Calculations on an As-for-Te substitution in zinc blende CdTe (charge -1, atom: Cd with 1 As at 2.59 Å and 3 Te at 2.89 Å, 2.6 Å from the defect) with HSE06 ΔSCF on r2SCAN geometries (remark: such values missed their lab check, which had only other elements) yield a binding-energy shift of the Cd 3d photoemission peak from its position in the defect-free material of -0.61 eV.